Calculated properties

- β-Si3N4(10-10) with 4.5 NH2 per nm² and 4.5 NH per nm², after exchanging 3.0 NH2 per nm² for Cl, 1.32 nm² surface cell: HSE06//r²SCAN+rVV10 E_vac(modified) − E_vac(unmodified), each relative to the potential deep in the slab 1.10 eV
- Ir (space group Fm-3m), kink in a densely packed, square-faceted step of type A on the (111) facet, calculated on vicinal (659) with 8.9 Å wide terraces and a kink–kink distance of 9.5 Å, no reconstruction: DFT-PBEsol decrease in kink formation energy upon structural relaxation 90 meV, number of extra broken bonds per kink relative to the straight step (3.25 Å cutoff) 1
- single Ru atom adsorbed at an A-type, square-microfaceted step of Pd(111): transition-state theory on RPBE with PBEsol's prefactor (remark: the same calculation in r2SCAN+rVV10 missed its lab check on barriers; the adatom is metastable, as it's lower once it enters or rearranges the surface; the slab's magnetism may be an artefact) k_hop,down per path (T = 25 °C) 26 s⁻¹, k_hop,down per path (T = 100 °C) 4100 s⁻¹, k_hop,down per path (T = 250 °C) 1.3e+06 s⁻¹, k_hop,down per path (T = 400 °C) 3.3e+07 s⁻¹
- hydroxylated monoclinic HfO2(-111) (2.3 terminal and 2.3 bridging OH per nm²) with OH replaced by F at 3.1 per nm², recoil ejection of F from the surface, momentum imparted along the outward normal to F lying 1.11 Å below the uppermost atom and held to the surface by 2 F-Hf bonds, 1.31 nm² surface cell at 0 K: r²SCAN+rVV10 on r²SCAN geometries (remark: not checked against measurements) energy cost of removing a neutral fluorine atom with all atomic positions fixed 7.51 eV
- amorphous multicomponent oxide with In, Ga and Zn cations in a mole ratio of 1:1:2, In atom (bonded to 5 O; to 6 O without the defect; 2.44 Å from the defect) at an O vacancy (charge 0; the missing O was bonded to 2 In and 2 Zn; nearest metals Zn at 1.6 Å, In at 1.9 Å, In at 2.4 Å, Zn at 2.6 Å and Ga at 3.3 Å): LAK on r²SCAN geometries (remark: such values missed their lab check, which had only other elements; a learned potential made the glass) ¹¹⁵In C_Q 136 MHz
- amorphous In-Ga-Zn oxide (In:Ga:Zn = 2:1:2), O atom (bonded to 2 In and 1 Ga; to 2 In, 1 Ga and 1 Zn without the defect; 3.37 Å from the defect) at interstitial H (charge -1; as H on metal; nearest metals In at 1.8 Å, In at 2.2 Å, Ga at 2.7 Å, Zn at 2.8 Å and Ga at 2.9 Å): DFT-r2SCAN (remark: not checked against measurements; a learned potential made the glass; usually not the lowest form at this charge; without the cell's charged background, about 0.2 eV higher per unit of positive charge; with the core hole its sign may differ) initial-state oxygen 1s core-electron binding energy minus its mean value in the film without defects -0.75 eV, O 1s binding energy shift in the initial-state approximation, relative to the same atom without the defect -0.11 eV
- bare α-Al2O3(0001), gain peak (mostly the C-H stretch of CH3 bonded to N; the higher in wavenumber of 2 such) in the infrared difference spectrum (after less before, reacting groups only, field normal to the surface, 20 cm-1 line width) of the step SiMe2(NMe2)2 → SiMe2(NMe2)* + NMe2*, 1.4 nm² cell: r²SCAN+rVV10 (remark: not checked against measurements; other bonds also changed, which the equation doesn't show; the product may have lower forms) IR intensity gained per cell (single-line equivalent at equal height) 9.2 km/mol
- Si, Si_i–As_Si center, total spin moment of 1 μB in the 0 charge state and 0 μB in the -1 charge state: DFT-r2SCAN (remark: it has rearranged away from the named sites; such energies were too low in their lab check) vertical photoluminescence energy for electron capture at charge 0 0.14 eV, vertical photoionisation energy for electron release from charge state -1 0.35 eV, vertical transition energy for radiative hole capture, initial charge state -1 0.42 eV, vertical excitation energy from the VBM to the defect level, initial charge state 0 0.63 eV
- MgZnO2 (space group Pmc21), Ce on Zn's site, an ordered alloy: DFT-r2SCAN nearest-neighbour Ce–O distance, charge state +1 2.22 Å, Ce dopant offset from the lattice site at q = +1 0.09 Å
- reactant complex of the gas-phase ligand exchange Al(CH3)F2 + Al(CH3)3 → Al(CH3)2F + Al(CH3)2F, multiplicity = 1: ωB97X-D3(BJ) ΔS with respect to the free reactants at 298 K and 1 bar -188.8 J/(mol K), Al-Al bond length for the extra bond linking the two reactants 2.53 Å, Al–Al Mayer bond order (additional bond between the reactants) 0.25, carbon–aluminum interatomic distance for the additional bond joining the reactants 2.16 Å, Mayer bond order for the additional inter-reactant C-Al bond 0.54, Hirshfeld partial charge summed over the first reactant's atoms -0.10 e
- AlN, Sb_N, spin state with total moment 0 μB for defect charge +4 and 1 μB for defect charge +3, metastable form of the defect at charge +3: DD-r²SCAN (remark: one charge is never the lowest (negative U); the spin is unsure; a lower electronic state was found; an unsure charge correction; such values missed their lab check) reorganization energy in charge state +4, from the optimized geometry of charge state +3 0.93 eV, Huang–Rhys factor for lattice relaxation after the charge-state change +3 → +4, evaluated in charge state +4 36, ħω_eff, charge state q = +4, along the +4/+3 configuration coordinate 21 meV, reorganization energy in charge state +3, from the optimized geometry of charge state +4 1.59 eV, Huang–Rhys factor for lattice relaxation after the charge-state change +4 → +3, evaluated in charge state +3 71, ħω_eff, charge state q = +3, along the +4/+3 configuration coordinate 20 meV
- amorphous multicomponent oxide with In, Ga and Zn cations in a mole ratio of 2:3:1, O atom (bonded to 1 In and 2 Ga at 1.81 to 2.06 Å), sample 3, generated by quenching, no defect introduced: DFT-r2SCAN (remark: such values missed their lab check; a learned potential made the glass) oxygen-17 quadrupolar coupling C_Q 6.04 MHz, asymmetry parameter η of the electric field gradient tensor 0.18
- the gas-phase abstraction Hf(N(CH3)2)3Cp + CH3 → Hf(CH3NCH2)(N(CH3)2)2Cp + CH4: r²SCAN-D4//ωB97X-D3(BJ) (remark: the same calculation in ωB97M-V missed its lab check on activation energies) doublet TS enthalpy relative to isolated reactants (T = 298 K) 12.2 kJ/mol
- surface decomposition of CH3C(CH)O* to CH3CCH* + O* on the Al termination of NiAl(100): RPBE//rev-vdW-DF2 (remark: not checked against measurements) reaction energy at infinite separation of the adsorbed species -0.67 eV
- β-Ga2O3 (space group C2/m), Ca on Ga's site next to Sn on Ga's site, in its lowest form at each charge: DFT-HSE06 (remark: the supercell may bias an open shell's anisotropy; not checked against measurements) dE_f/dε_∥ ((001) biaxial strain, tension positive, charge state +1, E_F = E_VBM) -321 meV/%, strain coefficient of the formation energy for uniaxial stress along [100], tension positive, charge state q = +1, E_F = VBM -64 meV/%
- Me-amd adsorbed on Ru(10-15) precovered with 17.7 Si per nm², 1.69 nm² cell, Me-amd: N,N'-dimethylacetamidinate: RPBE//rev-vdW-DF2 (remark: the same calculation in rev-vdW-DF2 missed its lab check on clean surfaces; the surface itself rearranges; the layer rearranges into a lower form than its reference; the layer is metastable; the clean surface's cell may differ in width) adsorption energy difference from the bare surface (positive if weaker) 0.37 eV
- gaseous phosphorus trichloride (PCl3), P atom (bonded to 3 Cl), free gas-phase molecule: all-electron r²SCAN ΔSCF on r²SCAN+rVV10 geometries ΔBE(P 2p3/2) vs. gas-phase PH3 (reference P bonded to 3 H) 2.66 eV
- otherwise clean Ge(001)-2×1, reaction BCl* → B* + Cl* (decomposition of an adsorbed fragment; the group's Cl moves to a surface Ge atom that is two bonds from its site) bridging the two atoms of one dimer (Ge and Ge), 2.56 nm² cell: HSE06-D3(BJ)//r²SCAN+rVV10 (remark: r2SCAN+rVV10 missed its lab check on barriers) activation energy 1.23 eV, reverse reaction barrier 1.11 eV
- V_O near the Al2SiO5/GaN(0001) interface, interface 1 between GaN (Ga face, (0001)) and amorphous Al2SiO5, 2.6 Å into the Al2SiO5, 2 Si nearest neighbours: TASK (remark: one site in one model; shallow levels aren't counted; a nearby site is lower; a lower state of another sort isn't counted; includes a wider rearrangement of the stack; a lower structure may be missing) stable charge state q at E_F = E_V (GaN) 2 e, stable charge state for the Fermi level at the GaN conduction band minimum 0.00 e
- adsorbate-free Rh(111) surface, ordered monolayer of the amine C10H6F17N (R-NH2 → RNH2*, R = 1H,1H,2H,2H-perfluorodecyl): optB88-vdW on rev-vdW-DF2 geometries (remark: not checked against measurements; a small difference, which magnifies errors) ΔE per added molecule (2.30 → 2.68 molecules/nm², ΔE < 0 favorable) -2.6 eV, ΔE per added molecule (2.68 → 3.22 molecules/nm², ΔE < 0 favorable) -1.9 eV
- gaseous Hf(NMe2)(OH)2, name: (dimethylamido)dihydroxohafnium: binary-encounter-Bethe (BEB) theory on G0W0 levels//ωB97X-D3(BJ) (remark: not checked against measurements) Maxwell-averaged electron ionisation rate coefficient ⟨σv⟩ at T_e = 2 eV 1.6e-15 m³/s, Maxwell-averaged electron ionisation rate coefficient ⟨σv⟩ at T_e = 3 eV 7.5e-15 m³/s, Maxwell-averaged electron ionisation rate coefficient ⟨σv⟩ at T_e = 5 eV 3.4e-14 m³/s, Maxwell-averaged electron ionisation rate coefficient ⟨σv⟩ at T_e = 10 eV 1.4e-13 m³/s
- polar o-phase (Pca21) ZrO2 (101) film with 6 layers of metal ions and vacuum on both sides, c as the polar axis, 1×2 slab, 1 O²⁻ removed from the negative side and placed on the positive side in each 74 Å² cell: HSE06 on r²SCAN+rVV10 geometries (remark: not checked against measurements; the bare film is only metastable) ΔE per added surface charge pair vs. the bare slab (ΔE < 0 is favorable) -0.912 eV, ionization potential change ΔI compared with the bare slab (bulk valence band top to vacuum level, both faces averaged) 0.14 eV
- α-cristobalite SiO2(101) slab bearing 4.9 single silanols (≡Si-OH) per square nanometer of surface, band of the symmetric C-H stretch of CH3 bonded to N (2 modes per cell) at the reacting site before the step O-Hf(C5H5)(NMe2)(OH)* + H2O → O-Hf(C5H5)(OH)2* + HNMe2 (earlier: HfCp(NMe2)3 binds at O-H and loses NMe2 as HNMe2, then H2O replaces the grafted group's NMe2 with OH, releasing HNMe2), cell area 1.6 nm²: rev-vdW-DF2 (remark: not checked against measurements) infrared intensity per cell for polarization perpendicular to the surface 80 km/mol
- hexagonal La2O3 (space group P-3m1), C_La, spin state with total moment 1 μB for defect charge 0 and 0 μB for defect charge -1, metastable form of the defect at charge 0: HISS (remark: it has rearranged away from the named sites; one charge is never the lowest (negative U); such values missed their lab check) reorganization energy in charge state 0, from the optimized geometry of charge state -1 2.10 eV, reorganization energy in charge state -1, from the optimized geometry of charge state 0 2.06 eV
- amorphous GeSe2, reaction Ge-Se + HBr → Ge-Br + H-Se of one molecule with one Ge-Se bond, at one 2.39 Å bond picked for a low transition state, with the attacked Ge bonded to 4 Se, and the leaving Se to 2 Ge at an angle of 103° to the bond: r²SCAN on r²SCAN+rVV10 geometries (remark: barely checked against measurements; a learned potential made the glass; probably about 0.2 eV too low, to judge by coupled cluster on molecules; the highest of 3 saddles; a higher saddle may lie on the way; counted from a lower form of the glass) TS energy (relative to the isolated molecule and bare glass) 0.49 eV
- reaction CH3* → CH2* + H* on Al-terminated Al3Ta(110) precovered with 8.6 CH3 per nm², surface cell area 1.4 nm²: RPBE//rev-vdW-DF2 (remark: the layer has a lower arrangement that the search missed; the layer rearranges into a higher form than its reference, and a lower one may exist; a lower path, on which other bonds change too, may exist; the barrier may be too low, as DFT didn't follow the whole path) forward activation barrier from the adsorbed reactant 0.90 eV, change in apparent activation energy relative to the clean surface, both measured from the gas phase 0.91 eV
- formation of Cu(SiCl2I) from CuI and SiCl2 via gas-phase insertion: PW6B95-D3(BJ)//ωB97X-D3(BJ) (remark: the same calculation in ωB97M-V missed its lab check on activation energies) ΔH_TS (298 K, singlet, step 2 of 2, vs. separated reactants) -104.9 kJ/mol
- TiSi (space group Pnma), Zn diffusing interstitially, a > c > b: DFT-r2SCAN (remark: not checked against measurements) migration energy along [010] 2.08 eV, E_m (3D) 2.51 eV, highest saddle-point energy along the Zn diffusion path relative to bulk Zn 5.85 eV
- adsorbate-free Cu(100) surface, ordered monolayer of the thiol C11H25NS (R-SH → RS* + ½ H2, R = 11-aminoundecyl), Γ = 3.94 molecules nm⁻², 1/cell: r²SCAN+rVV10 on rev-vdW-DF2 geometries (remark: not checked against measurements) φ (uncoated substrate) 4.69 eV
- amorphous ternary oxide containing indium and gallium in a mole ratio of 1 to 2, hydroxyl's O at interstitial H (charge -1; with two electrons trapped on metals): HSE06 ΔSCF on r²SCAN geometries (remark: a learned potential made the glass; without the cell's charged background, about 0.2 eV higher per unit of positive charge; some sites may ionize in a larger cell; some sites aren't minima in HSE06; most sites include a lasting rearrangement of the glass; most sites are probably less stable than at charge +1) avg. ΔBE(O 1s) (33 sites, vs. mean O BE of the defect-free film) 0.87 eV, O 1s core-level binding energy shift relative to the O average in the defect-free film (minimum over 33 sites) 0.19 eV, maximum ΔE_B(O 1s) over 33 sites, referenced to the mean for O in the defect-free film 2.16 eV, O 1s core-level shift (CLS) averaged over the 6 sites with 2 Ga as bonded neighbours and referenced to the mean O binding energy in the defect-free film 1.00 eV, O 1s core-level shift (CLS) averaged over the 4 sites with 2 In as bonded neighbours and referenced to the mean O binding energy in the defect-free film 0.32 eV, average O 1s binding energy of the 4 sites bonded to 2 In and 1 Ga minus the average for O in the defect-free film 0.98 eV
- bare Pt(111), surface Pt atom (bonded to 9 Pt, and to O of the adsorbate; level with the adsorbate-free surface's top heavy atom) beside intact adsorbed MeOH, coverage 0.94 per nm²: r²SCAN on r²SCAN+rVV10 geometries Bader charge on Pt in the ground state 0.10 e, Bader charge on Pt in the core-hole state, including the charge of the hole 0.13 e
- V2AlC (space group P63/mmc), Mo diffusing by the vacancy mechanism, substitutional on the Al site, paired with V_Al: DFT-r2SCAN (remark: not checked against measurements) E_b(solute–vacancy), with E_b > 0 for attraction -0.02 eV